Calculated properties

FePt₂ [I4₁/amd] was studied in HSE06, where its total magnetic moment per atom equals 1.38 μB per atom. Within r2SCAN+D3(BJ), a free-standing 2D crystal of MoReSe₄ [Pmmn] (4 layers) is found to have a cleavage energy Ecl of 0.49 J/m². 1T-ZrS₂ was studied in GW (G0W0 from PBEsol), where its calculated band gap Eg equals 1.77 eV. Measurements on it find a band gap of 1.68 eV (n-type). Within PBEsol, the ordered Mg₀.₅Zn₀.₅Zr₂(110) surface [P4/mmm] (6.6 Å film) is found to have a calculated band gap Eg of 0.00 eV. Within r2SCAN, a neutral Sn-on-Ag antisite (next to 2 Ag, 8 Pd and 2 Sn) in Pd6Ag5Sn [P2/m] (24-atom cell) is found to have a density of electronic states g(E) within roughly 0.4 eV on either side of the Fermi level of 0.297 states/eV per atom. Neutral V_{Ti} in Ti₂FeRh₅B₂ [P4/mbm] (40-atom cell) was studied in r2SCAN+rVV10 (remark: doubtful), where its spin polarization near the Fermi level equals -6.14 % and its total spin magnetic moment of the cell equals 20.6 μB. Within LDA, the LaAuZn₂Si(100) surface [Imm2] (12.7 Å film) is found to have a calculated band gap Eg of 0.00 eV. Within r2SCAN, Cl_{S} in ordered Mg₀.₅Zn₀.₅S [P4̄m2] (1 in 16) is found to have a lattice parameter a of 3.943 angstrom, a cell parameter along the c axis of 5.551 angstrom, an average distance from the dopant site to its 4 nearest neighbors of 2.646 angstrom and a ΔV/V (per-atom volumes) of 2.268 %. Within PET-OMat-S (machine-learned potential), HfTiCu [I4mm] is found to have a C44 of 71.22 GPa, a Voigt-Reuss-Hill Poisson ratio ν_VRH of 0.304, an aggregate compressional wave velocity VP of 4.432 km/s, an isotropic aggregate VS of 2.352 km/s and a θD from elastic constants of 303.9 K. Within PBEsol, HfSnGeSiO8 [Imm2] is found to have an electron effective mass of 0.30 m_e. Within PET-MAD-S 1.6 (machine-learned potential), HfV₆Ge₆ [P6/mmm] (remark: without LO-TO splitting) is found to have a maximum zone-center phonon frequency (no LO-TO splitting) of 360 cm^-1. Within r2SCAN, Ga₇BAs₄Sb₄ [Amm2] is found to have a lattice parameter a of 4.092 angstrom, a lattice constant b of 8.185 angstrom and a cell parameter along the c axis of 23.21 angstrom. Ti₅PdSb₂ [C2/c] was studied in HSE06, where its density of electronic states g(E) within roughly 0.4 eV on either side of the Fermi level equals 0.807 states/eV per atom. A sheet of CdZn2Se3 [P21/m] (1 layer) was studied in rVV10, where its electron affinity (EA) equals 4.15 eV. Within HSE06, the SrAgAl₂Si(100) surface [Imm2] (6.3 Å film) is found to have a calculated band gap Eg of 0.00 eV. the BaNiGa₂(001) surface [Cmcm] (14.1 Å film) was studied in PBEsol, where its calculated band gap Eg equals 0.00 eV. IrNiCuAl [F4̄3m] was studied in r2SCAN, where its ΔHf equals -0.41 eV atom⁻¹. Al_{Pt} in VPt₃ [Pm3̄m] (1 in 24) was studied in r2SCAN+D3(BJ)-ATM, where its density of electronic states g(E) within roughly 0.4 eV on either side of the Fermi level equals 0.793 states/eV per atom, its spin polarization near the Fermi level equals 66.78 %, its total spin magnetic moment of the cell equals 12.64 μB and its maximum local spin moment equals 1.877 μB. In₂ZrBr₆ [R3̄] was studied in optB88-vdW, where its ΔHf equals -1.57 eV atom⁻¹. Within r2SCAN, Ag_{Mg} in CaMgTi₂O₆ [R3] (1 in 4) is found to have a substitution energy E_sub of 6.64 eV. V3IrRh [Cmmm] was studied in r2SCAN, where its ΔHf equals -0.33 eV atom⁻¹. Y₃Rh₂In [P4/mmm] was studied in PET-MAD-S 1.6 (machine-learned potential), where its isotropic shear modulus μ (Hill approximation) equals 27.31 GPa, its VRH Young's modulus equals 73.31 GPa, its C11 equals 124.5 GPa, its C12 equals 55.30 GPa, its C13 equals 66.42 GPa and its C33 equals 82.80 GPa. Within BEEF-vdW, Yb₃Si₅ [P31m] is found to have a density of electronic states g(E) within roughly 0.4 eV on either side of the Fermi level of 0.372 states/eV per atom. Within SevenNet-l3i5+D3(BJ) (machine-learned potential), MgSi₂O₅ [Cmcm] is found to have a ΔHf of -2.65 eV atom⁻¹. the Sc₂Cr₂CSi₂(100) surface [C2/m] (12.7 Å film) was studied in PBEsol, where its electron work function equals 3.66 eV. Within HSE06, ordered Mg₀.₅Cd₀.₅S₀.₇₅Se₀.₂₅ [P3m1] is found to have a calculated largest energy gap near the Fermi level of 2.354 eV and a calculated E_gap (HOMO-LUMO) of 2.354 eV. Mn_{Zn} in ordered Cd₀.₅Zn₀.₅Te [P4̄m2] (1 in 8) was studied in PBEsol, where its substitution energy E_sub equals 0.92 eV. Within PET-OMat-S (machine-learned potential), NiAgIn₂ [Imm2] (remark: without LO-TO splitting) is found to have a maximum zone-center phonon frequency (no LO-TO splitting) of 215 cm^-1. Within r2SCAN, Fe substituting for Pt in Ti3Rh2Pt2 [C2/m] (1 in 8) is found to have a density of electronic states g(E) within roughly 0.4 eV on either side of the Fermi level of 0.692 states/eV per atom. the Ti₂CSb(101̄0) surface [P6₃/mmc] (13.9 Å film) was studied in HSE06 (remark: doubtful: it includes the strain energy of another functional's geometry), where its surface formation energy equals 2.22 J/m². Within r2SCAN, Ag_{Cd} (site 1 of 2) in ordered Mg₀.₅Cd₀.₂₅Zn₀.₂₅O [Pm] (1 in 4) is found to have a lattice parameter a of 5.792 angstrom, a lattice constant b of 3.305 angstrom, a cell parameter along the c axis of 10.73 angstrom, an average distance from the dopant site to its 4 nearest neighbors of 2.192 angstrom and a ΔV/V (per-atom volumes) of -0.258 %. Within PBEsol, Zr₂VAuN [P4/mmm] is found to have a density of electronic states g(E) within roughly 0.4 eV on either side of the Fermi level of 0.746 states/eV per atom, an isotropic shear modulus μ (Hill approximation) of 81.75 GPa, a VRH Young's modulus of 214.6 GPa, a C11 of 325.9 GPa, a C12 of 99.63 GPa and a C13 of 120.9 GPa.